SnGe2C3Si2 in P1, +2.4% biaxial strain in the (001) plane, other dimensions held by N12 → strain energy per atom 15.51 meV per atom, mean in-plane stress (negative in compression) 7.250 GPa
Cs2HI in P4/mbm, -0.5% biaxial strain in the (001) plane by PET-OMAD-S+D3(BJ) (machine-learned potential) → strain energy per atom 0.145 meV per atom, mean in-plane stress (negative in compression) -0.129 GPa
SrFe2Se4 in I4/m, +2.4% (001) biaxial strain, out-of-plane dimension fixed by SevenNet-0 (machine-learned potential) → strain energy per atom 3.930 meV per atom, mean in-plane stress (negative in compression) 1.024 GPa
FePd8Cu2 in C2/m, -2% (001) biaxial strain by EAM (force field) → strain energy per atom 8.610 meV per atom, mean in-plane stress (negative in compression) -4.939 GPa
In6AlSb7 in R3m, under uniaxial strain of -1.5% in the [1-100] direction by GGA-PBEsol → strain energy per atom 1.366 meV per atom, uniaxial stress (tension positive) -0.862 GPa
orthorhombic SiSe2 in Ibam, +1.5% (001) biaxial strain by rev-vdW-DF2 → strain energy per atom 0.653 meV per atom, mean in-plane stress (negative in compression) 0.349 GPa
Ag2Zn5Al in Pbam, +2% (010) biaxial strain by r²SCAN (remark: doubtful) → strain energy per atom 3.998 meV per atom
Mo2IrPt5 in Amm2, +2% (001) biaxial strain, out-of-plane dimension fixed by PET-OMat-S (machine-learned potential) → strain energy per atom 21.58 meV per atom, mean in-plane stress (negative in compression) 10.67 GPa